{"compound": "NaBaAlF6", "space_group": "Pna2_1, no. 33", "method": "r²SCAN shifted to the HSE06 gap", "energy at which direct absorption first reaches 1 per micrometre [eV]": 9.76, "computed offset of the absorption onset above the band gap [eV]": 0.28, "energy at which direct absorption first reaches 10 per micrometre [eV]": 10.32, "direct optical absorption coefficient α at λ = 589 nm [per μm]": 0.00, "maximum theoretical PV efficiency for a 0.5-micrometer-thick absorber (direct absorption only) [%]": 0.0}
{"compound": "RbLiZnSe2", "space_group": "I-4m2", "method": "r²SCAN shifted to the HSE06 gap", "energy at which direct absorption first reaches 1 per micrometre [eV]": 2.95, "computed offset of the absorption onset above the band gap [eV]": 0.03, "energy at which direct absorption first reaches 10 per micrometre [eV]": 3.80, "direct optical absorption coefficient α at λ = 589 nm [per μm]": 0.00, "maximum theoretical PV efficiency for a 0.5-micrometer-thick absorber (direct absorption only) [%]": 5.1}